DFT results

dissociation of SiClBrI into SiClI and Br in the gas phase | ωB97M-V//ωB97X-D3(BJ) (remark: not checked against measurements) | D_0 2.04 eV
gas-phase dissociation GeMe(OH)3 → GeMe(OH)2 + OH | PBE0-D3(BJ)//ωB97X-D3(BJ) (remark: not checked against measurements) | D_0 4.39 eV
dissociation of NHCl into NCl and H in the gas phase | B2GP-PLYP-D3(BJ)//ωB97X-D3(BJ) (remark: not checked against measurements) | D_0 3.22 eV
dissociation of TaF$_2$Cl$_3$ into TaFCl$_3$ and F in the gas phase | PBE0-D3(BJ)//ωB97X-D3(BJ) (remark: not checked against measurements) | D_0 5.45 eV
gas-phase dissociation SiCpCl3 → SiCl3 + Cp | B2GP-PLYP-D3(BJ)//ωB97X-D3(BJ) (remark: not checked against measurements) | D_0 3.24 eV
YBr$_2$(NH$_2$) → YBr$_2$ + NH$_2$ (gas phase) | ωB97M-V//ωB97X-D3(BJ) (remark: not checked against measurements) | D_0 4.40 eV
gas-phase dissociation RuCp(CO) → RuCp + CO | B2GP-PLYP-D3(BJ)//ωB97X-D3(BJ) (remark: not checked against measurements) | D_0 2.48 eV
gas-phase dissociation ZnMe(CH2Ph) → Zn(CH2Ph) + CH3 | PBE0-D3(BJ)//ωB97X-D3(BJ) (remark: not checked against measurements) | D_0 2.93 eV